Ti2NbVO8 (#10); r2SCAN-L (remark: doubtful: the run may have ended in a false, metastable or unconverged electronic or spin state); density of states within about 0.4 eV of the Fermi energy 0.244 states/eV per atom; spin polarization near the Fermi level 87.70 %; maximum atom-resolved spin moment 1.673 Bohr magnetons
BaSnCuSe3 (P21/m), +2% biaxial strain in the (010) plane; HSE; density of states within about 0.4 eV of the Fermi energy 0.387 states/eV per atom
ordered Ga0.6In0.4 (#166); HSE; average volume per atom 22.9 Å^3/atom
BeCd2SSe2 (#8); SCAN (remark: doubtful: it includes the strain energy of another functional's geometry); formation energy -0.80 eV per atom
BaRhSeO6 (#149); GGA-PBEsol; magnetization M 0.11 Bohr magnetons per atom
IrCo3 (#187); GGA-PBEsol (remark: not the ground state); average v_F 2.638 10⁵ m/s; spin polarization near the Fermi level -3.47 %; maximum atom-resolved spin moment 1.656 Bohr magnetons
CsRb2AsO4 (#121); HSE; unit-cell edge length a 6.736 Å; c lattice constant 7.912 Å; density 4.096 g/cm3; mean NN distance 2.170 Å
Mg5HgO6 (C2/m); r²SCAN; mean Mg-site bond distance (CN = 6) 2.145 Å
Hf2ReRh (#123); r²SCAN; bulk modulus B 208 GPa
GeSi2 (P-3m1), +2.4% biaxial strain in the (0001) plane, other dimensions held; HSE; calculated min. direct gap 0.805 eV; E_strained − E_unstrained 16.32 meV/atom; mean in-plane stress (negative in compression) 5.106 GPa
NiPt2PdSi4 (#6); r²SCAN; density 9.717 g/cm3; mean NN distance 2.373 Å; unit-cell edge length a 5.467 Å; cell parameter along the b axis 3.525 Å; c lattice constant 5.919 Å; angle β between the conventional lattice vectors a and c 90.26 °
WRu2Zn (#225); vdW-DF3-opt1; bulk modulus B 280 GPa